First-principles data

(0 1 0)-oriented Cd$_{2}$Cs$_{2}$OSe$_{2}$ surface [C2/m, no. 12], 6.5 Å slab by r²SCAN => calculated band gap 2.1 eV
(0 0 1)-oriented AuLa surface [Pnma, no. 62], 5.9 Å slab by HSE06 => calculated band gap 0.0 eV
Fe$_{6}$Ge$_{6}$Sc [P6/mmm, no. 191] by r²SCAN (remark: not the ground state) => calculated band gap 0.0 eV
Al5P2As3 [C2], (100) surface, 8.8 Å film by r²SCAN => calculated band gap 0.5 eV
Ge$_{2}$PtRuZr$_{2}$ [Pmc2$_{1}$, no. 26] by MS-PBEl => calculated band gap 0.0 eV
(11$\bar{2}$0)-oriented Al$_{2}$C$_{2}$CrV$_{3}$ surface [P3m1, no. 156], 7.2 Å slab by PBEsol => calculated band gap 0.0 eV
(1 0 0)-oriented InScSr surface [P4/nmm, no. 129], 12.3 Å slab by PBEsol => calculated band gap 0.0 eV
(1 0 0)-oriented Ag$_{2}$RaSe$_{4}$Si surface [I222, no. 23], 10.3 Å slab by HSE06 (remark: doubtful: the cells may differ in a second way, such as a distortion that only some of them made, so their differences needn't come from the stated change) => calculated band gap 1.6 eV
(1 0 1)-oriented CuAu-type IrNb surface, 6.9 Å slab by HSE06 => calculated band gap 0.0 eV [measured: bulk IrNb (phase not stated): band gap 0 eV (a metal, no gap)]
(1 1 0)-oriented Co$_{3}$Si$_{4}$Zr$_{2}$ surface [Cmce, no. 64], 9.6 Å slab by HSE12 => calculated band gap 0.0 eV
SrCa4Au2 [P21/m], (001) surface, 8.1 Å film by HSE06 => calculated band gap 0.0 eV
TiBr2Cl [Ama2] by r²SCAN+D3(BJ) => calculated band gap 0.0 eV
RbKSe5 [Cm], (010) surface, 16.8 Å film by HISS => calculated band gap 2.0 eV
(1 0 0)-oriented AlCr surface [P4/nmm, no. 129], 11.9 Å slab by LDA => calculated band gap 0.0 eV
AsKO$_{6}$Se [P312, no. 149] by HSE12s => calculated band gap 5.4 eV
(0 1 0)-oriented AlInTe$_{3}$ surface [P2$_{1}$/c, no. 14], 12.2 Å slab by HSE12+SOC => calculated band gap 1.6 eV